DFT results

Formula	Symmetry	System	Theory	Result
Zr-Ni-Ga compound ZrNiGa	P6̄2m, hexagonal	(101̄0) surface, d_slab = 5.9 Å	vdW-DF2	density of states within about 0.2 eV of the Fermi level 1.140 states/eV per atom
Ir-Pt compound Ir₃Pt	R3̄m, rhombohedral	-	HSE	density of states within about 0.2 eV of the Fermi level 0.739 states/eV per atom; mean Fermi velocity 7.023 10⁵ m/s
tungsten vanadium oxide WVO₄	Pmn2₁, orthorhombic	(100) surface, d_slab = 7.0 Å	r2SCAN+rVV10	density of states within about 0.2 eV of the Fermi level 0.248 states/eV per atom; spin polarisation near the Fermi level 91.96 %; largest spin moment on one atom 1.707 μB
barium ruthenium nitride Ba₃RuN₃	P6₃/m, hexagonal	(0001) surface, d_slab = 5.5 Å	r²SCAN	density of states within about 0.2 eV of the Fermi level 1.234 states/eV per atom